{"formula": "B1 ScSb", "xc": "DFT (PBE)", "C44 [GPa]": 22.50, "free-carrier plasma energy averaged over all directions [eV]": 2.837, "direction-averaged ρλ [10⁻¹⁶ Ω m²]": 41.29, "Poisson's ratio (Voigt–Reuss–Hill average)": 0.277, "aggregate compressional wave velocity V_P [km s⁻¹]": 4.550, "speed of sound (shear waves, polycrystal) [km s⁻¹]": 2.529}
{"formula": "La2YAlO6", "sg": "P4/mmm", "xc": "DFT (PBE)", "volumetric mass density [g cm⁻³]": 5.950, "mean nearest-neighbor separation [Å]": 2.126, "a-axis length [Å]": 4.145, "unit cell dimension c [Å]": 7.957, "average Y-site bond length (6 nearest neighbors) [Å]": 2.114}
{"formula": "ordered W0.5Mo0.5S2", "case": "atomically thin sheet", "xc": "HSE06@PBE", "ionization energy [eV]": 6.01}
{"formula": "NiPtAg2Cu4", "sg": "P4/mmm", "xc": "DFT (PBEsol)", "a-axis length [Å]": 4.264, "unit cell dimension c [Å]": 11.42, "volumetric mass density [g cm⁻³]": 11.57, "mean nearest-neighbor separation [Å]": 2.552, "min. Pt–1NN distance [Å]": 2.588, "longest Pt–neighbour distance in the first coordination sphere [Å]": 3.016}
{"formula": "LiTiZr2", "sg": "Pmm2", "case": "under 6 GPa", "xc": "DFT-LDA", "density of states N(E) averaged over approximately E_F ± 0.2 eV [states/eV per atom]": 1.270, "Fermi-surface average of v_F [10⁵ m/s]": 2.446}
{"formula": "BiSbTe3", "case": "atomically thin sheet, both in-plane lattice constants changed by -0.5%", "xc": "MACE-MPA-0+D3(BJ) (machine-learned potential)", "lowest optical-branch frequency at the BZ center (negative for an imaginary mode) [cm-1]": 43.76}
{"formula": "NiCu2Al", "sg": "P2/m", "case": "+2.4% biaxial strain parallel to (010)", "xc": "DFT-LDA", "atomic volume [Å^3/atom]": 11.6}
{"formula": "LiTaF3", "sg": "P63/mmc", "case": "-0.8% uniaxial strain along [1-100]", "xc": "DFT (PBEsol)", "density of states N(E) averaged over approximately E_F ± 0.2 eV [states/eV per atom]": 0.896, "strain energy E_s [meV/atom]": 0.012, "uniaxial stress (+ tensile, − compressive) [GPa]": -0.034}